DFT results

- CeB<sub>2</sub>C<sub>2</sub> in I4/mcm: DFT-r2SCAN mass per unit volume 5.55 g/cm3, energy above the lowest-energy combination of other phases -36 meV/atom, cohesive energy 6.83 eV/atom, density of states at the Fermi level 0.41 per eV per atom
- BaLaAlO<sub>4</sub> in I4mm: DFT-r2SCAN mass per unit volume 6.42 g/cm3, energy above the lowest-energy combination of other phases 79 meV/atom, cohesive energy 6.32 eV/atom
- Ca<sub>2</sub>VO<sub>4</sub> in P-1: r²SCAN+U mass per unit volume 3.86 g/cm3, energy above the lowest-energy combination of other phases 13 meV/atom
- Cu<sub>2</sub>CoO<sub>3</sub> in Pmmn: DFT-r2SCAN mass per unit volume 6.44 g/cm3, energy above the lowest-energy combination of other phases 148 meV/atom, cohesive energy 4.35 eV/atom